compound & case & theory & remark & Co 2p3/2 core-level shift with respect to the substrate line [eV] \\
\hline
uncovered (0001) face of cobalt & surface Co atom (bonded to 9 Co, and to S of the adsorbate; 0.1 Å above the adsorbate-free surface's top heavy atom; one of 2 alike) beside intact adsorbed PhSH, coverage 1.19 per nm² & RPBE ΔSCF on r²SCAN+rVV10 geometries & its lab check passed, but had no case like this; at best metastable, as a reacted form is lower; about the mean of a spin-split line & -0.12 \\